Computed values

| compound | symmetry | case | theory | remark | result |
|---|---|---|---|---|---|
| product complex of the gas-phase abstraction MoH2(EtCp)2 + OH → MoH(EtCp)2 + H2O | - | doublet spin state | ωB97M-V//ωB97X-D3(BJ) | not checked against measurements | enthalpy at 298 K with respect to the infinitely separated reactants -239.6 kJ mol⁻¹ |
| bare Ru(0001) | - | F atom (bonded to Ti, and to Ru of the surface; F-Ti 1.91 Å, F-surface Ru 2.13 Å) of intact adsorbed TiF4, coverage 0.99 per nm² | r2SCAN ΔSCF on r2SCAN+rVV10 geometries | not checked against measurements | F 1s binding energy shift relative to F bonded to Ti in gas-phase TiF₄ (work function of the adsorbate-free surface added) -3.67 eV; F 1s BE shift, initial-state part (adsorbate-free surface WF added, reference: F bonded to Ti in gas-phase TiF₄) -0.64 eV; F 1s BE shift due to final-state effects, referenced to F bound to Ti in TiF₄ vapor (WF of the adsorbate-free surface added to the BE) -3.03 eV |
| α-cristobalite SiO2(101) with 4.9 single silanols per nm² | - | band of the bend of CH bonded to two C and Ir (mixed with the C-C stretch of CH bonded to two C and Ir; scissor of CH2 bonded to two C; the highest in wavenumber of 8 such; one mode per cell) at the reacting site after the step O-H* + Ir(EtCp)(cod) → O-Ir(cod)* + EtCpH (cod = 1,5-cyclooctadiene), 1.6 nm² cell | rev-vdW-DF2 | not checked against measurements; the product may have lower forms | I_IR per cell (E ⊥ surface) 0.1 km/mol |
| monoclinic HfO₂(1̄11) hydroxylated to 2.3 bridged and 2.3 terminal OH groups/nm² | - | surface O atom (bonded to Hf, and to W of the adsorbate; accepting an H bond from O; level with the adsorbate-free surface's top heavy atom) beside the adsorbed product of the step O-H* + W(NtBu)2(NMe2)2 → O-W(NtBu)2(NMe2)* + HNMe2, adsorption density 0.76 nm⁻² | PBEsol ΔSCF on r2SCAN+rVV10 geometries | its lab check passed, but had no case like this; the product may have lower forms | O 1s binding energy (referenced to the vacuum level of the adsorbate-free surface, calibrated to one measured line) 535.44 eV; oxygen 1s core-electron binding energy shift (ΔCEBE) from the same level in the substrate 0.10 eV |
| wurtzite GaN | P63mc | P on N's site next to interstitial F, net spin 0 μB at charge +1 and 1 μB at charge 0 | HSE06 | one charge is never the lowest (negative U); one vibration describes it poorly; from an extrapolated curve; such values missed their lab check | electron–phonon coupling strength (Huang–Rhys factor) in charge state 0, from the geometry of charge state +1 65 |
| m-zirconia | - | C_O–Sr_Zr pair, charge -1, spin 1/2, on the O site with 3 Zr at a mean 2.09 Å, about C1 symmetry, nucleus: Zr with 6 O at 2.04 to 2.32 Å and 1 C at 2.27 Å, 2.27 Å from the atom with the most spin | DD-PBE0 on HSE06 geometries | - | local spin population from Voronoi analysis 0.015 electrons |
| hafnium silicate | No. 141 | Al_Si–Hᵢ pair, charge +1, spin 1/2, about C1 symmetry, nucleus: Hf with 8 O at 2.05 to 2.31 Å, 2.2 Å from the atom with the most spin | HSE06 | the isotropic part lacks core polarization | smallest-magnitude principal value of the ¹⁷⁷Hf hyperfine tensor -12.8 MHz; intermediate-magnitude principal value of the ¹⁷⁷Hf hyperfine tensor -13.2 MHz; ¹⁷⁷Hf principal hyperfine coupling constant (largest in magnitude) -15.3 MHz |
| clean NiSi(010) surface (indexed in Pnma with b as the shortest axis) | - | C atom (bonded to 3 H and N; one of 4 alike) of intact adsorbed Hf(NEtMe)4, adsorption density 0.44 nm⁻² | r2SCAN ΔSCF on r2SCAN+rVV10 geometries | its lab check passed, but had no case like this; the thin slab distorts; the surface is metastable, as it has a lower form; a charge-transfer final state, so the main line may lie higher | C 1s BE (vs. E_F, one-point calibration to experiment) 286.36 eV |